First-principles data

With r²SCAN, we obtain for Ca2Pd2Au3 [C2/m] an elastic modulus c11 of 118 GPa, an elastic modulus c12 of 60.2 GPa, an elastic modulus c13 of 65.2 GPa, an elastic modulus c22 of 136 GPa, an elastic modulus c23 of 89.5 GPa and an elastic modulus c33 of 145 GPa.